formula & space group & theory & ΔH$_{f}$ [eV per atom] \\
\hline
monoclinic KNa$_{2}$B$_{3}$O$_{6}$ & Cc & DFT-r2SCAN & -2.43 \\